First-principles data

Crystal	Case	Theory	Remark	C_Q(⁶⁷Zn) [MHz]
non-crystalline InGaZnO4	Zn atom (bonded to 4 O; to 5 O without the defect; 3.72 Å from the defect) at an O vacancy (charge +2; the missing O was bonded to 2 In, 1 Ga and 1 Zn; nearest metals Ga at 2.1 Å, In at 2.4 Å, Zn at 2.6 Å, In at 2.8 Å and Zn at 3.2 Å)	LAK on r²SCAN geometries	such values missed their lab check; a learned potential made the glass; includes a lasting rearrangement of the glass	25.1